C12H8Br2N4Ni [No. 43] by r2SCAN+rVV10 => magnitude of the Br quadrupole coupling constant 136 MHz, highest ν_NQR(Br) 68.9 MHz
TiHf5 [No. 189] by r²SCAN => abs. cross section per particle volume (small sphere in water, 400–700 nm) 12 μm²/μm³, abs. cross section per particle volume (small sphere in water, 700–1350 nm) 4.2 μm²/μm³
ordered ZnSn0.5Si0.5P2 [No. 82] by r2SCAN shifted to the HSE06 gap => long-wavelength refractive index 3.08, electronic part of the relative permittivity (ε_el) 9.49, n at 589 nm 3.47, zero-frequency electronic birefringence Δn(0) 0.001, birefringence (λ = 589 nm) 0.000, lowest photon energy with direct absorption coefficient α_dir ≥ 1 μm⁻¹ 2.42 eV
IrY6Cl10 [No. 2] by r²SCAN => magnetic ordering (Curie) temperature 7.0 K, mean-field ordering temperature 44 K, T_CW 44 K, energy width of the spin-wave spectrum 186 meV
Zr4PTe5 [C2/m] by r2SCAN+rVV10 => volume per atom 26.6 Å³ per atom
MgCdS2 [P4/mmm] by r2SCAN shifted to the HSE06 gap => refractive index for 589 nm light polarised normal to the c axis 2.61, RI at 589 nm (along c) 2.62
RhZr6Te2 [No. 189] by r²SCAN => 5p orbital population per Te atom (occupied states) 4.2, centroid of the occupied Te 5p PDOS (E_F = 0) -5.13 eV
AgH2As3O9 [No. 2] by HSE06 => computed E_g (direct) 2.82 eV, computed E_gap with SO coupling 2.70 eV
ZnAuIr [No. 129] by r²SCAN => mean Bader atomic volume of iridium 16.1 Å³, mean Bader atomic volume of gold 18.5 Å³, mean Bader atomic volume of zinc 10.8 Å³
Mn3CrSc2 [No. 194] by r²SCAN => net magnetization 0.00 μB per atom
Nb4MnS8 [No. 194] by r²SCAN => G 48.4 GPa, E-modulus 117 GPa, Poisson ratio (ν) 0.21, density 4.65 g/cm^3, bulk modulus 59.1 GPa, universal anisotropy index A^U 1.1; vs experiment: Mn0.25NbS2 (alloy, hexagonal, P63/mmc): density = 4.65 g/cm³
ordered La3AsSe0.5S1.5 [No. 12] by r2SCAN+rVV10 => abs. cross section per particle volume (small sphere in water, 400–700 nm) 13 μm²/μm³, abs. cross section per particle volume (small sphere in water, 700–1350 nm) 29 μm²/μm³